## α-titanium
HSE06 results
DOS near E_F (about ±0.4 eV): 0.670 states/eV per atom

## trigonal SnGeSi₄ in P3m1, under uniaxial strain of +1.6% in the [0001] direction
SCAN results
DOS near E_F (about ±0.4 eV): 0.086 states/eV per atom

## HfTaSeTe3 in P1
MGGAC results
DOS near E_F (about ±0.4 eV): 0.460 states/eV per atom

## hexagonal niobium diboride
HSE06 results
DOS near E_F (about ±0.4 eV): 0.295 states/eV per atom